Relaxed structures from a DFT study of these cases:
- an O vacancy with added 2 H near the interface of orthorhombic Hf0.5Zr0.5O2(100) on amorphous SiO2
- an O vacancy near the interface of orthorhombic Hf0.5Zr0.5O2(100) on amorphous SiO2

They can include metastable forms and reference structures, such as a clean host or a free molecule. Learned potentials proposed many of the starting structures, and made any amorphous part.

A periodic cell (H2Hf25O173Si37Zr25, charge +2), relaxed in r2SCAN:
262
Lattice="11.3069 0 0 0.0483 11.343 0 0 0 25.8547" pbc="T T T"
O 11.181 10.269 0.03
O 6.734 1.045 0.148
O 2.866 5.999 0.147
O 4.941 7.642 0.203
O 7.26 8.822 0.249
O 9.307 1.856 0.279
O 0.333 6.761 0.309
O 4.867 4.084 0.404
O 2.444 10.903 0.373
Zr 2.436 1.824 0.941
Zr 9.121 4.094 0.92
Hf 1.088 4.955 0.921
Hf 3.549 9.265 1.013
Zr 11.295 8.594 1.164
Hf 5.924 2.751 1.344
Zr 4.646 5.826 1.255
Zr 6.838 10.676 1.262
Hf 10.474 0.592 1.427
Hf 8.233 7.378 1.382
O 8.807 10.712 1.74
O 4.261 1.572 1.792
O 10.925 3.664 1.824
O 6.596 6.166 1.841
O 1.862 8.429 1.876
O 7.703 3.3 2.417
O 5.34 10.082 2.428
O 0.947 1.069 2.475
O 2.043 3.388 2.452
O 9.923 7.905 2.543
O 8.908 5.585 2.571
O 4.176 7.905 2.633
O 6.508 1.008 2.729
O 3.237 5.569 2.655
O 11.054 10.214 2.685
O 0.721 6.099 2.928
O 5.304 3.982 3.017
O 7.494 8.64 2.968
O 9.802 1.594 3.116
O 3.025 10.713 3.073
Zr 4.621 0.497 3.612
Zr 0.282 2.827 3.602
Zr 7.066 5.088 3.618
Zr 2.439 7.314 3.585
Zr 9.278 9.675 3.697
Hf 5.649 8.581 3.945
Hf 7.963 1.793 3.994
Hf 3.437 4.056 3.996
Hf 10.321 6.279 3.983
Hf 1.265 10.87 3.983
O 3.509 1.958 4.497
O 10.348 4.211 4.516
O 5.83 6.514 4.462
O 1.254 8.771 4.49
O 8.088 11.075 4.517
O 7.31 3.527 5.047
O 9.588 8.065 5.036
O 0.523 1.268 5.07
O 2.775 5.801 5.115
O 5.072 10.328 5.077
O 1.693 3.537 5.238
O 8.482 5.793 5.196
O 3.945 8.085 5.248
O 6.176 1.272 5.307
O 10.725 10.364 5.271
O 4.677 4.231 5.721
O 0.202 6.492 5.711
O 6.961 8.789 5.669
O 9.177 1.979 5.771
O 2.456 11.048 5.778
Zr 4.591 6.342 6.242
Zr 0.114 8.6 6.232
Zr 2.337 1.779 6.296
Zr 9.135 4.051 6.256
Zr 6.873 10.867 6.259
Hf 8.132 7.386 6.535
Hf 10.395 0.604 6.606
Hf 5.843 2.852 6.612
Hf 1.403 5.117 6.63
Hf 3.678 9.673 6.63
O 6.45 6.171 7.09
O 1.964 8.519 7.127
O 8.717 10.78 7.131
O 4.153 1.693 7.249
O 10.971 3.982 7.187
O 9.919 7.897 7.598
O 0.846 1.11 7.674
O 7.611 3.422 7.684
O 3.186 5.637 7.7
O 8.797 5.641 7.828
O 4.336 7.962 7.836
O 5.448 10.233 7.766
O 11.074 10.179 7.832
O 6.542 1.145 7.91
O 2.023 3.378 7.935
O 7.532 8.488 8.272
O 9.766 1.79 8.444
O 5.278 3.923 8.438
O 0.802 6.234 8.353
O 3.097 10.75 8.473
Zr 9.252 9.623 8.789
Zr 0.196 2.874 8.933
Zr 6.945 5.21 8.871
Zr 2.554 7.428 8.856
Zr 4.816 0.621 9.051
Hf 10.259 6.338 9.113
Hf 7.857 1.97 9.207
Hf 1.229 10.82 9.169
Hf 3.451 4.031 9.32
Hf 5.715 8.715 9.277
O 1.226 8.756 9.649
O 5.74 6.621 9.664
O 8.275 11.292 9.668
O 10.305 4.296 9.857
O 3.515 1.949 9.987
O 0.516 1.2 10.228
O 9.682 8.071 10.159
O 2.77 5.805 10.262
O 7.469 3.64 10.446
O 8.432 5.963 10.385
O 10.679 10.327 10.404
O 6.167 1.537 10.509
O 3.906 8.193 10.491
O 5.181 10.433 10.534
O 1.627 3.537 10.631
H 8.313 11.233 10.663
O 7.213 8.995 10.764
O 4.755 4.308 11.045
O 11.321 6.497 11.027
H 9.306 2.203 11.246
O 2.192 10.862 11.166
Zr 4.486 6.42 11.421
Zr 0.167 8.588 11.413
Zr 2.219 1.597 11.536
Zr 9.087 4.361 11.541
Hf 10.31 0.429 11.729
Hf 8.313 7.57 11.692
Hf 1.309 5.261 11.86
Hf 5.95 2.998 12.072
O 6.452 6.581 12.117
Zr 6.627 10.534 12.094
O 8.477 11.285 12.169
O 1.855 8.211 12.28
Hf 3.303 9.562 12.36
O 10.897 3.995 12.525
O 0.397 1.535 12.743
O 3.074 5.854 12.836
O 9.842 8.287 12.823
O 3.463 1.005 12.994
O 8.833 5.915 12.982
O 6.08 1.187 13.121
O 4.608 7.854 13.121
O 10.951 10.412 13.062
O 7.44 3.95 13.202
O 1.959 3.377 13.277
O 7.155 8.717 13.272
O 5.044 10.378 13.414
Si 0.357 2.96 13.493
Si 6.133 7.48 13.485
O 4.592 3.384 13.577
O 0.86 5.855 13.778
Si 4.756 0.595 13.892
Si 10.305 9.28 14.048
Si 7.835 5.293 14.137
O 2.547 9.922 14.154
Si 2.333 6.168 14.33
Si 3.235 3.566 14.404
O 6.637 6.361 14.569
O 0.255 8.643 14.802
O 11.079 2.785 14.927
O 9.136 9.581 15.117
O 3.008 4.962 15.174
O 2.558 7.504 15.179
Si 1.808 8.945 15.194
O 4.754 0.793 15.497
O 2.845 2.427 15.491
O 8.665 5.038 15.483
O 0.32 0.328 15.974
Si 11.052 1.813 16.226
Si 4.053 1.935 16.452
O 9.503 7.373 16.457
O 9.482 1.66 16.566
O 4.997 3.258 16.605
Si 9.167 8.954 16.648
O 1.712 9.565 16.694
Si 9.392 5.788 16.754
O 10.781 5.013 17.055
Si 0.499 10.537 17.158
O 7.457 3.113 17.338
O 0.541 2.64 17.357
O 7.74 9.146 17.423
O 10.396 9.731 17.374
Si 6.013 3.633 17.815
O 3.609 1.472 17.934
Si 8.671 2.206 17.856
Si 11.07 3.826 18.146
O 8.609 5.59 18.129
O 6.077 5.204 18.216
O 0.767 0.02 18.506
O 8.087 0.935 18.643
O 9.711 3.116 18.715
Si 7.055 8.929 18.915
O 5.549 2.761 19.091
Si 7.335 5.84 19.062
O 5.441 9.053 19.178
O 0.671 4.345 19.341
Si 4.232 1.876 19.401
O 7.338 7.411 19.35
O 1.278 6.916 19.686
O 7.768 9.989 19.899
Si 8.43 0.088 19.972
Si 0.295 10.962 19.989
O 0.541 9.384 20.054
O 10.049 11.26 20.131
O 4.692 0.54 20.153
Si 1.162 5.454 20.376
O 3.069 8.752 20.426
O 3.284 2.679 20.452
O 7.486 5.066 20.463
Si 1.536 8.251 20.572
Si 4.676 8.794 20.61
O 2.624 5.125 20.951
O 1 0.445 21.134
O 7.939 0.942 21.224
O 5.08 4.396 21.224
O 5.18 7.435 21.339
Si 3.57 3.942 21.463
Si 4.69 0.153 21.733
Si 6.583 4.627 21.73
O 0.161 5.535 21.65
O 5.081 9.93 21.698
O 1.054 7.955 22.098
O 7.197 3.267 22.319
O 3.264 0.392 22.395
Si 7.222 1.668 22.436
Si 1.696 0.649 22.56
O 5.738 1.049 22.574
Si 0.435 6.629 22.816
O 6.503 5.785 22.862
Si 5.459 7.026 22.883
O 3.387 3.701 23.062
O 1.413 2.13 23.156
O 4.08 6.681 23.644
O 10.385 6.769 23.675
O 6.164 8.234 23.729
O 1.215 10.919 23.67
O 8.101 1.372 23.772
O 1.594 6.2 23.849
Si 2.524 2.846 24.132
Si 2.811 6.929 24.642
O 3.325 1.726 24.969
O 2.64 8.459 25.155
Si 5.885 8.672 25.236
Si 7.933 1.878 25.268
Si 10.185 6.43 25.256
Si 1.137 11.094 25.253
O 1.879 3.567 25.494
O 10.688 4.777 25.508
O 7.44 3.381 25.634
O 5.209 10.093 25.64
O 0.6 1.218 25.796
O 8.642 5.88 25.808
O 9.68 7.977 25.85

A periodic cell (H2Hf25O173Si37Zr25, charge +3, net moment 1 μB), relaxed in r2SCAN:
262
Lattice="11.3069 0 0 0.0483 11.343 0 0 0 25.8547" pbc="T T T"
O 11.16 10.278 0.025
O 2.803 6.001 0.058
O 6.726 1.079 0.156
O 4.702 7.79 0.217
O 9.291 1.891 0.295
O 0.303 6.749 0.289
O 7.148 8.81 0.272
O 2.427 10.86 0.335
O 4.841 4.158 0.438
Zr 2.429 1.846 0.947
Zr 9.087 4.119 0.932
Hf 1.036 4.938 0.918
Zr 11.309 8.592 1.146
Zr 4.599 5.935 1.22
Hf 5.897 2.799 1.349
Hf 3.635 9.522 1.325
Zr 6.857 10.721 1.259
Hf 10.47 0.61 1.42
Hf 8.214 7.409 1.375
O 1.939 8.425 1.745
O 8.81 10.721 1.715
O 4.259 1.572 1.794
O 10.895 3.688 1.84
O 6.538 6.228 1.834
O 7.689 3.328 2.43
O 2.019 3.421 2.448
O 0.951 1.085 2.477
O 9.926 7.926 2.531
O 5.364 10.121 2.462
O 3.23 5.596 2.617
O 8.864 5.626 2.576
O 6.512 1.041 2.738
O 4.18 7.944 2.722
O 11.063 10.226 2.668
O 0.708 6.143 2.914
O 7.505 8.661 2.983
O 3.037 10.712 3.022
O 9.799 1.605 3.119
O 5.301 3.966 3.057
Zr 0.269 2.853 3.615
Zr 7.042 5.113 3.631
Zr 2.417 7.312 3.596
Zr 4.666 0.568 3.663
Zr 9.289 9.689 3.695
Hf 7.972 1.829 4.008
Hf 3.431 4.083 3.991
Hf 10.297 6.308 3.986
Hf 5.684 8.579 3.992
Hf 1.248 10.905 3.986
O 3.476 1.987 4.462
O 10.332 4.239 4.516
O 5.837 6.528 4.491
O 1.262 8.796 4.452
O 8.096 11.1 4.505
O 9.588 8.091 5.042
O 5.074 10.346 5.045
O 0.507 1.292 5.063
O 7.308 3.564 5.072
O 2.767 5.821 5.102
O 1.679 3.563 5.239
O 8.479 5.83 5.215
O 6.166 1.305 5.307
O 3.965 8.089 5.292
O 10.739 10.389 5.256
O 4.668 4.253 5.727
O 0.199 6.515 5.701
O 6.976 8.81 5.691
O 2.469 11.075 5.726
O 9.165 2.007 5.792
Zr 0.12 8.616 6.231
Zr 6.874 10.884 6.244
Zr 2.303 1.809 6.294
Zr 9.128 4.092 6.28
Zr 4.58 6.353 6.286
Hf 10.376 0.619 6.615
Hf 5.85 2.901 6.636
Hf 8.131 7.406 6.579
Hf 3.671 9.68 6.615
Hf 1.38 5.135 6.654
O 6.443 6.211 7.12
O 1.951 8.528 7.117
O 8.705 10.794 7.149
O 4.149 1.733 7.173
O 10.955 3.971 7.195
O 9.927 7.929 7.623
O 0.818 1.144 7.659
O 7.635 3.436 7.732
O 3.16 5.66 7.707
O 5.439 10.246 7.676
O 11.095 10.199 7.806
O 2.013 3.396 7.944
O 8.787 5.681 7.857
O 4.298 7.989 7.88
O 6.542 1.172 7.963
O 7.539 8.528 8.333
O 5.271 3.938 8.44
O 0.769 6.25 8.361
O 3.062 10.822 8.391
O 9.748 1.721 8.516
Zr 9.323 9.617 8.809
Zr 6.944 5.242 8.928
Zr 2.523 7.447 8.892
Zr 4.717 0.665 8.957
Zr 0.203 2.896 8.974
H 7.345 11.074 8.998
Hf 10.233 6.371 9.185
Hf 1.227 10.852 9.177
Hf 7.896 2.025 9.268
Hf 5.711 8.715 9.298
Hf 3.441 4.069 9.352
O 1.204 8.796 9.649
O 5.714 6.624 9.692
O 8.008 11.161 9.701
O 10.28 4.311 9.86
O 3.52 1.982 9.975
O 0.557 1.221 10.217
O 9.637 8.118 10.217
O 2.749 5.84 10.278
O 5.164 10.499 10.264
O 8.414 5.995 10.436
O 10.638 10.391 10.357
O 7.427 3.675 10.46
O 3.906 8.224 10.542
O 6.213 1.495 10.635
O 1.62 3.558 10.636
O 4.71 4.31 11.049
O 11.31 6.519 11.043
O 7.019 8.982 10.956
H 9.266 2.201 11.13
O 2.25 10.873 11.153
Zr 0.147 8.627 11.448
Zr 4.476 6.429 11.472
Zr 2.237 1.597 11.56
Zr 9.059 4.391 11.58
Hf 10.286 0.439 11.741
Zr 6.692 10.989 11.708
Hf 8.229 7.612 11.844
Hf 1.286 5.278 11.892
Hf 5.928 3.068 12.161
O 6.408 6.43 12.175
O 8.485 0.026 12.282
O 1.844 8.216 12.271
Hf 3.365 9.515 12.34
O 10.884 3.98 12.533
O 0.407 1.529 12.731
O 3.05 5.839 12.867
O 9.884 8.254 12.87
O 3.526 1.056 12.98
O 8.805 5.881 13.038
O 11.005 10.363 12.996
O 5.169 10.423 13.122
O 6.121 1.284 13.176
O 7.507 3.865 13.225
O 4.632 7.805 13.181
O 1.948 3.368 13.301
Si 0.347 2.944 13.503
O 7.298 8.368 13.532
O 4.586 3.47 13.609
Si 6.122 7.306 13.593
Si 4.818 0.538 13.84
O 0.835 5.859 13.803
Si 10.357 9.281 14.062
Si 7.829 5.207 14.193
O 2.682 9.894 14.16
Si 3.22 3.555 14.44
Si 2.312 6.148 14.365
O 6.503 6.084 14.63
O 0.335 8.687 14.802
O 11.048 2.716 14.922
O 9.223 9.632 15.144
O 2.945 4.93 15.225
O 2.588 7.482 15.195
Si 1.892 8.946 15.199
O 4.767 0.686 15.452
O 2.88 2.367 15.481
O 8.699 4.992 15.514
O 0.354 0.276 16
Si 11.058 1.751 16.231
Si 4.103 1.853 16.414
O 9.517 7.364 16.422
O 5.056 3.175 16.548
O 9.5 1.577 16.605
Si 9.214 8.95 16.649
O 1.801 9.553 16.702
Si 9.426 5.783 16.753
O 10.819 5.006 17.035
Si 0.56 10.481 17.179
O 0.561 2.602 17.332
O 7.498 3.103 17.321
O 7.789 9.163 17.426
O 10.469 9.66 17.407
Si 6.043 3.615 17.764
O 3.663 1.425 17.91
Si 8.692 2.187 17.867
Si 11.102 3.804 18.106
O 6.109 5.194 18.139
O 8.658 5.606 18.142
O 0.896 11.261 18.548
O 8.056 0.962 18.685
O 9.745 3.11 18.699
Si 7.07 8.94 18.899
Si 7.341 5.838 19.017
O 5.555 2.792 19.066
O 5.452 9.093 19.167
O 0.742 4.329 19.27
O 7.305 7.408 19.31
Si 4.255 1.883 19.373
O 1.308 6.926 19.678
O 7.781 9.979 19.91
Si 8.434 0.084 19.983
Si 0.302 10.936 20.019
O 10.06 11.269 20.077
O 4.725 0.57 20.161
O 0.512 9.364 20.245
Si 1.14 5.447 20.323
O 3.292 2.691 20.415
O 7.461 5.074 20.429
O 3.074 8.776 20.435
Si 1.564 8.225 20.62
Si 4.687 8.831 20.592
O 2.547 5.101 21.018
O 0.978 0.48 21.141
O 5.046 4.449 21.212
O 7.969 0.911 21.266
O 5.185 7.467 21.323
Si 3.554 3.936 21.45
O 0.025 5.534 21.51
Si 4.696 0.177 21.734
Si 6.564 4.645 21.695
O 5.078 9.952 21.701
O 1.171 7.805 22.159
O 7.168 3.278 22.282
O 3.263 0.418 22.39
Si 7.224 1.682 22.431
Si 1.692 0.661 22.554
O 5.744 1.055 22.594
O 6.505 5.809 22.839
Si 0.379 6.497 22.755
Si 5.438 7.025 22.852
O 3.42 3.655 23.057
O 1.403 2.13 23.18
O 4.031 6.59 23.546
O 1.51 5.839 23.725
O 10.376 6.739 23.66
O 1.22 10.916 23.663
O 8.101 1.427 23.781
O 6.021 8.239 23.779
Si 2.529 2.839 24.132
Si 2.698 6.667 24.436
O 2.268 8.233 24.84
O 3.327 1.73 24.992
Si 10.155 6.436 25.245
Si 1.116 11.099 25.243
Si 7.921 1.917 25.273
Si 5.75 8.731 25.271
O 1.879 3.565 25.505
O 10.645 4.769 25.51
O 7.411 3.415 25.651
O 5.156 10.185 25.708
O 0.598 1.223 25.8
O 8.614 5.902 25.811
O 9.664 7.996 25.837

A periodic cell (H2Hf25O173Si37Zr25, charge +4), relaxed in r2SCAN:
262
Lattice="11.3069 0 0 0.0483 11.343 0 0 0 25.8547" pbc="T T T"
O 11.186 10.266 0.042
O 2.859 5.994 0.082
O 6.723 1.07 0.155
O 4.93 7.664 0.228
O 7.265 8.833 0.248
O 9.294 1.888 0.294
O 0.354 6.772 0.303
O 2.462 10.939 0.323
O 4.861 4.136 0.39
Zr 2.382 1.832 0.991
Zr 9.099 4.096 0.958
Hf 1.094 4.984 1.021
Hf 3.596 9.362 1.124
Zr 11.309 8.603 1.189
Hf 5.896 2.773 1.338
Zr 4.642 5.863 1.281
Zr 6.838 10.698 1.252
Hf 10.448 0.602 1.429
Hf 8.221 7.384 1.39
O 8.797 10.727 1.729
O 4.232 1.589 1.772
O 10.915 3.682 1.84
O 6.591 6.182 1.842
O 1.886 8.441 1.85
O 7.669 3.31 2.43
O 5.319 10.074 2.395
O 0.925 1.072 2.47
O 2.01 3.381 2.459
O 9.91 7.914 2.541
O 3.133 5.564 2.583
O 8.886 5.595 2.582
O 6.469 1.024 2.733
O 4.169 7.885 2.659
O 11.039 10.219 2.682
O 0.681 6.126 2.921
O 5.264 4.042 2.988
O 7.486 8.649 2.962
O 3.006 10.697 2.981
O 9.779 1.608 3.115
Zr 4.602 0.511 3.619
Zr 0.239 2.834 3.637
Zr 7.051 5.1 3.644
Zr 2.428 7.311 3.617
Zr 9.271 9.678 3.709
Hf 7.939 1.804 4.014
Hf 3.416 4.068 3.994
Hf 10.286 6.296 4.011
Hf 5.656 8.569 3.953
Hf 1.251 10.875 3.98
O 3.478 1.977 4.448
O 10.321 4.228 4.525
O 5.815 6.514 4.465
O 1.246 8.78 4.47
O 8.079 11.086 4.498
O 9.571 8.076 5.049
O 5.062 10.322 5.016
O 0.5 1.266 5.056
O 7.288 3.543 5.064
O 2.76 5.798 5.098
O 1.666 3.545 5.238
O 8.463 5.814 5.217
O 6.164 1.282 5.318
O 3.937 8.074 5.254
O 10.719 10.372 5.263
O 4.668 4.238 5.708
O 0.192 6.502 5.707
O 6.954 8.788 5.665
O 2.474 11.066 5.709
O 9.157 1.994 5.783
Zr 0.102 8.606 6.243
Zr 6.854 10.861 6.239
Zr 2.292 1.794 6.29
Zr 9.113 4.073 6.29
Zr 4.572 6.338 6.275
Hf 10.362 0.606 6.615
Hf 5.836 2.877 6.635
Hf 8.11 7.399 6.58
Hf 3.659 9.664 6.606
Hf 1.37 5.119 6.66
O 6.428 6.197 7.11
O 1.943 8.52 7.114
O 8.688 10.783 7.144
O 4.134 1.724 7.168
O 10.941 3.962 7.194
O 9.908 7.919 7.625
O 0.808 1.132 7.655
O 7.62 3.419 7.728
O 3.152 5.649 7.699
O 5.419 10.235 7.662
O 11.082 10.189 7.809
O 2 3.386 7.942
O 8.769 5.669 7.855
O 4.29 7.974 7.862
O 6.522 1.159 7.974
O 7.519 8.526 8.324
O 5.258 3.927 8.435
O 0.76 6.243 8.359
O 3.048 10.809 8.38
O 9.734 1.709 8.514
Zr 9.309 9.614 8.809
Zr 6.928 5.227 8.926
Zr 2.514 7.437 8.886
Zr 4.698 0.654 8.956
Zr 0.191 2.886 8.976
H 7.327 11.064 9.001
Hf 10.221 6.361 9.179
Hf 1.218 10.845 9.179
Hf 7.881 2.012 9.273
Hf 5.694 8.705 9.293
Hf 3.43 4.058 9.352
O 1.197 8.789 9.646
O 5.705 6.616 9.689
O 7.993 11.148 9.702
O 10.266 4.303 9.851
O 3.506 1.974 9.97
O 0.545 1.214 10.22
O 9.622 8.111 10.212
O 2.742 5.833 10.275
O 5.158 10.489 10.258
O 8.403 5.987 10.432
O 10.626 10.385 10.356
O 7.417 3.667 10.459
O 3.896 8.215 10.537
O 6.203 1.487 10.646
O 1.61 3.555 10.631
O 11.299 6.515 11.035
O 7.006 8.97 10.955
H 9.258 2.199 11.131
O 4.7 4.301 11.051
O 2.246 10.87 11.151
Zr 0.135 8.62 11.441
Zr 4.468 6.418 11.469
Zr 2.227 1.596 11.561
Zr 9.052 4.384 11.575
Hf 10.279 0.437 11.742
Zr 6.681 10.988 11.712
Hf 8.224 7.6 11.829
Hf 1.281 5.282 11.886
Hf 5.921 3.064 12.173
O 6.4 6.423 12.178
O 8.476 0.021 12.279
O 1.831 8.209 12.269
Hf 3.353 9.508 12.337
O 10.883 3.99 12.514
O 0.394 1.534 12.738
O 3.041 5.849 12.87
O 9.871 8.252 12.863
O 3.52 1.07 12.98
O 8.802 5.882 13.033
O 11 10.358 12.99
O 5.148 10.423 13.119
O 6.112 1.279 13.188
O 7.505 3.865 13.232
O 4.625 7.802 13.181
O 1.946 3.377 13.292
Si 0.343 2.96 13.492
O 7.28 8.38 13.518
O 4.585 3.481 13.622
Si 6.113 7.302 13.591
Si 4.803 0.537 13.844
O 0.824 5.868 13.8
Si 10.342 9.281 14.053
Si 7.836 5.209 14.195
O 2.66 9.894 14.153
Si 3.212 3.564 14.441
Si 2.3 6.159 14.369
O 6.517 6.097 14.637
O 0.311 8.695 14.813
O 11.044 2.78 14.916
O 9.195 9.626 15.125
O 2.932 4.939 15.225
O 2.563 7.493 15.207
Si 1.869 8.96 15.205
O 4.738 0.674 15.456
O 2.866 2.376 15.481
O 8.715 5.006 15.515
O 0.346 0.326 15.945
Si 11.061 1.802 16.213
Si 4.079 1.843 16.418
O 9.517 7.384 16.452
O 9.507 1.618 16.591
O 5.048 3.152 16.565
Si 9.204 8.974 16.64
O 1.772 9.601 16.698
Si 9.429 5.798 16.758
O 10.824 5.044 17.076
Si 0.532 10.548 17.14
O 0.566 2.645 17.323
O 7.489 3.083 17.361
O 7.778 9.17 17.421
O 10.442 9.727 17.382
Si 6.025 3.578 17.789
O 3.628 1.414 17.914
Si 8.709 2.187 17.876
Si 11.108 3.826 18.129
O 8.63 5.604 18.132
O 6.081 5.158 18.17
O 0.774 0.062 18.484
O 8.133 0.926 18.687
O 9.752 3.121 18.71
Si 7.08 8.944 18.899
Si 7.317 5.821 19.017
O 5.538 2.741 19.083
O 5.474 9.122 19.19
O 0.727 4.324 19.323
O 7.288 7.398 19.286
Si 4.215 1.862 19.381
O 1.296 6.924 19.647
O 7.836 9.95 19.911
Si 8.474 0.062 20.001
O 0.604 9.405 19.993
Si 0.335 10.982 19.967
O 4.644 0.542 20.184
O 10.096 11.255 20.186
Si 1.187 5.461 20.334
O 3.264 2.691 20.423
O 7.469 5.083 20.439
O 3.104 8.737 20.438
Si 1.564 8.255 20.531
Si 4.711 8.831 20.61
O 2.65 5.163 20.93
O 1.076 0.439 21.114
O 5.086 4.365 21.248
O 7.958 0.886 21.263
O 5.239 7.465 21.325
Si 3.56 3.949 21.43
O 0.17 5.542 21.602
Si 6.597 4.619 21.712
O 5.076 9.95 21.733
Si 4.694 0.177 21.762
O 1.029 7.979 22.052
O 7.245 3.27 22.289
Si 7.245 1.672 22.434
O 3.289 0.433 22.485
Si 1.705 0.638 22.564
O 5.749 1.084 22.582
Si 0.423 6.642 22.759
O 6.519 5.781 22.85
Si 5.502 7.039 22.863
O 3.318 3.735 23.036
O 1.386 2.102 23.197
O 4.098 6.712 23.606
O 10.388 6.755 23.651
O 6.183 8.23 23.746
O 1.203 10.901 23.661
O 8.109 1.395 23.788
O 1.598 6.23 23.786
Si 2.481 2.887 24.117
Si 2.818 6.93 24.577
O 3.362 1.838 24.997
Si 10.199 6.424 25.227
O 2.632 8.43 25.186
Si 5.878 8.678 25.243
Si 1.121 11.098 25.241
Si 7.923 1.906 25.273
O 1.835 3.59 25.501
O 10.705 4.792 25.543
O 5.202 10.104 25.641
O 7.422 3.406 25.653
O 0.589 1.224 25.787
O 8.662 5.877 25.809
O 9.701 7.961 25.85
